Computed values

compound & system & theory & ⟨r(Co–N_ring)⟩ [Å] & average Co–O(hydroxide) bond length [Å] & d_avg(Co–OH₂) [Å] & number of hydrogen bonds donated to outer-sphere water molecules & number of hydrogen bonds accepted from outer-sphere water molecules \\
\hline
aqueous [Co(CH2N5)(OH)(H2O)3] & trigonal bipyramidal, quartet, ligand bound by 1 ring N; ligand, in any protonation state: 5-aminotetrazolate & B3LYP-D4/C-PCM with 12 explicit outer waters & 2.061 & 1.969 & 2.168 & 6 & 6 \\